Computed values

Te₃S (P3₁21), temperature: 300, bands: hse06, carriers: electrons, doping: 19 by r2SCAN's bands fitted to HSE06's (with spin-orbit coupling) -> SOC-included HSE06 gap of the input bands 0.99 eV
alpha-GeTe (R3m), temperature: 600, bands: hse06, carriers: electrons, doping: 19 by r2SCAN's bands fitted to HSE06's (with spin-orbit coupling) -> SOC-included HSE06 gap of the input bands 0.63 eV
SnPbSe₂ (P2₁/c), temperature: 600, bands: hse06, carriers: electrons, doping: 19 by r2SCAN's bands fitted to HSE06's (with spin-orbit coupling) -> SOC-included HSE06 gap of the input bands 0.87 eV
Ga₂In₂AuAg₃Te₈ (P2) by r2SCAN's bands fitted to HSE06's (with spin-orbit coupling) -> SOC-included HSE06 gap of the input bands 0.67 eV
LiTlS (P4/nmm), temperature: 900, bands: hse06, carriers: electrons, doping: 19 by r2SCAN's bands fitted to HSE06's (with spin-orbit coupling) -> SOC-included HSE06 gap of the input bands 1.46 eV
GeSbTe₃ (R3̄), temperature: 600, bands: hse06, carriers: holes, doping: 19 by r2SCAN's bands fitted to HSE06's (with spin-orbit coupling) -> SOC-included HSE06 gap of the input bands 0.60 eV
MgSb₂Te₂Se₂ (R3̄m), temperature: 600, bands: hse06, carriers: electrons, doping: 19 by r2SCAN's bands fitted to HSE06's (with spin-orbit coupling) -> SOC-included HSE06 gap of the input bands 0.56 eV
CdTe2 (Pa-3), temperature: 600, bands: hse06, carriers: electrons, doping: 19 by r2SCAN's bands fitted to HSE06's (with spin-orbit coupling) -> SOC-included HSE06 gap of the input bands 0.98 eV